Simulation summary

* bixbyite In2O3 (space group Ia-3), Mg on In's site next to Mo on In's site, charge +1, spin 1/2, on the In site with 6 O at a mean 2.18 Å and the In site with 6 O at a mean 2.19 Å, about C1 symmetry, nucleus: In with 6 O at 2.12 to 2.27 Å, 3.4 Å from the atom with the most spin: HSE06 (remark: the isotropic part lacks core polarization) isotropic hyperfine coupling constant a_iso for ¹¹⁵In 198 MHz, anisotropic ¹¹⁵In hyperfine interaction constant b (A∥ = a + 2b) 4.83 MHz